First-principles data

[r2SCAN-D4/SMD//B3LYP-D4] aqueous transformation of the reactants H2O2 and Zn(OH)(OGa(OH)2(H2O))(H2O)2 into the products Zn(OH)(OOH)(H2O)2 and Ga(OH)3(H2O), in pure water, 1 M undissociated molecules, continuum solvation only (remark: checked against only a few measurements): ΔG_rxn at 25 °C = 71.7 kJ/mol
[r2SCAN+rVV10] a 2-atom Ir cluster on bare wurtzite ZnO(10-10), lowest heaped or upright form: shortest Ir-Ir distance in the cluster = 2.24 Å, shortest bond length to surface O = 2.16 Å, net atomic charge summed over the cluster, Bader method = 0.07 e, sum of the Hirshfeld spin moments of the cluster atoms = 2.0 μ_B, adhesion energy of the cluster to the support, without cluster relaxation energy (positive = attractive) = 2.88 eV
[DFT (r2SCAN)] ZnGaInO4 (No. 10), vacant Zn site, ordered cation arrangement, net magnetization 1 μB (q = +1), 0 μB (q = 0) (remark: one charge is never the lowest (negative U); from an extrapolated curve; such values missed their lab check): relaxation energy in charge state +1, from the equilibrium geometry of charge state 0 = 0.70 eV, Huang-Rhys parameter for charge state +1, from the relaxed geometry of charge state 0 = 23
[DD-r2SCAN] bixbyite In2O3 (No. 206), In-site Bi, lowest-energy configuration for each charge state (remark: its two charges lie on unlike sites or axes; not checked against measurements): trap level E_t − E_v (2+/+) = 2.25 eV, linear pressure coefficient of ε(+2/+1) − E_VBM = 14 meV/GPa, pressure coefficient of the (+2/+1) transition level relative to the conduction band, as depth below the CBM = 22 meV/GPa
[ωB97X-D3(BJ)] the reactant complex of the gas-phase abstraction ScBr3 + SiH3 → ScBr2 + SiH3Br, doublet: r_Sc–Br (bond cleaved in the reaction) = 2.47 Å, Sc-Br Mayer bond order (bond broken by the reaction) = 0.88, d(Si–Br) for the bond formed by the reaction = 2.93 Å, Si-Br Mayer bond order (bond formed by the reaction) = 0.26
[CCSD(T)//ωB97X-D3(BJ)] H-atom loss on electron ionization of gaseous NHCl2 (products: NCl2⁺ + H + 2 e⁻) (remark: not checked against measurements): 0 K thermochemical threshold energy = 13.37 eV
[B2GP-PLYP-D3(BJ)//ωB97X-D3(BJ)] the gas-phase dissociative ionization e⁻ + WOCl4(PMe3) → WCl4(PMe3) + O⁺ + 2 e⁻ (remark: not checked against measurements): 0 K thermochemical threshold energy = 19.53 eV
[binary-encounter-Bethe (BEB) theory on Hartree-Fock orbitals with an ωB97M-V threshold] gaseous TiF4(C2H4), name: (ethylene)tetrafluorotitanium (remark: not checked against measurements; Hartree-Fock's electronic state may differ from DFT's): total cross section for ionization by electron impact at 12 eV = 0.0834 Å², total cross section for ionization by electron impact at 15 eV = 0.422 Å², total cross section for ionization by electron impact at 20 eV = 1.60 Å², total cross section for ionization by electron impact at 30 eV = 5.07 Å², total cross section for ionization by electron impact at 50 eV = 8.70 Å², total cross section for ionization by electron impact at 70 eV = 10.1 Å²
[HSE06 (partly with r2SCAN force constants) + T-matrix and Boltzmann transport] cubic BN, F interstitial defect, BTE-RTA, T = 300 K, q = +1, n_def = 1e20 cm⁻³, carrier-phonon scattering not included (remark: the same calculation in r2SCAN missed its lab check on dopants that give free carriers; the defect's scattering is probably a little low; from a small supercell, whose images affect the defect strongly): upper cutoff frequency for 50% of the cumulative phonon thermal conductivity = 8.0 THz, MFP below which phonons contribute 50% of the lattice thermal conductivity = 330 nm
[RPBE//rev-vdW-DF2] reaction Ru(PhEt)(chd)* → Ru(PhEt)* + chd* on Ru(0001) precovered with 5.0 O per nm², 1.59 nm² cell, PhEt: ethylbenzene, chd: 1,3-cyclohexadiene (remark: DFT didn't follow the whole path; the reactant is unbound in this method, so this means little): intrinsic activation energy of the surface step, from the adsorbed reactant = 4.35 eV
[r2SCAN with semicore states] amorphous In-Ga-Zn-O (In:Ga:Zn = 1:1:2), In atom (bonded to 6 O at 2.03 to 2.44 Å), pristine structure from quench run 5 (remark: such values missed their lab check, which had only other elements; a learned potential made the glass): ¹¹⁵In quadrupole coupling C_Q (eQV_zz/h) = 344 MHz
[hybrid DFT (HSE06)] 4H-SiC (No. 186), C-site P paired with a vacant C site, lowest-energy configuration for each charge state (remark: not checked against measurements): ΔE_f (q = +1, E_F = E_VBM) at a hydrostatic volume change ΔV/V_0 = -1.5% = 193 meV, ΔE_f (q = +1, E_F = E_VBM) at a hydrostatic volume change ΔV/V_0 = +1.5% = -197 meV, change in defect formation energy at -2% biaxial strain in the (001) plane for charge state +1, with the Fermi level at the VBM = 397 meV, change in defect formation energy at +2% biaxial strain in the (001) plane for charge state +1, with the Fermi level at the VBM = -379 meV, formation enthalpy change of the defect in charge state +1 with uniaxial loading along [100] to -1% strain, preferred orientation, Fermi energy at the valence-band edge = 26 meV, formation enthalpy change of the defect in charge state +1 with uniaxial loading along [100] to +1% strain, preferred orientation, Fermi energy at the valence-band edge = -104 meV